At the r²SCAN level, VZn in P4/nmm shows an energy of formation of 0.03 eV per atom.
According to r²SCAN, Nb5VO15 in Cc, no. 9 has a density of 5.06 g/cm³ and a cohesive energy of 6.59 eV/atom.
At the r2SCAN+U level, K7Mo3O13 in Cmc21, no. 36 (remark: the magnetic order is undecided) shows a net moment of 0.04 μB per atom.
According to r²SCAN, Ba3SrGa2Sb2O12 in P63mc has a volume of 13.2 Å³ per atom.
At the r2SCAN+rVV10 level, Tl2CdZnF6 in P2/c, no. 13 shows an energy of formation of -2.26 eV per atom.
At the r2SCANh level, Ni2Mo3O11 in P-1, no. 2 shows a largest atomic moment of 1.68 μB, a magnetisation of 0.00 T and a lead of parallel spins over the best other order of -10 meV per magnetic atom.
At the r2SCAN+rVV10 level, Sn2W8Se11S12 in P-3 shows a shear modulus of 21 GPa and a Young's modulus of 55 GPa.
At the the study of adsorption in HSE06+D4 (starting from r2SCAN's structures) level, Hf2AlN MAX phase(0001) surface shows an adsorption energy of N by HSE06+D4 of -3.13 eV.
According to r2SCAN+rVV10, La6RuI10 in P-1, no. 2 has a volume of 42.1 Å³ per atom.
According to r²SCAN, HfV11O18 in P1 (remark: the magnetic order is undecided) has a net moment of 0.10 μB per atom.
At the r²SCAN level, delta′-dititanium nitride(100) surface shows a surface energy of 2.04 J/m².
According to r2SCAN+rVV10, a neutral vacant Br site in Ca2LaAgAsBr5 in P-3m1, no. 164 (Br-rich growth conditions) has a defect formation energy of 4.10 eV.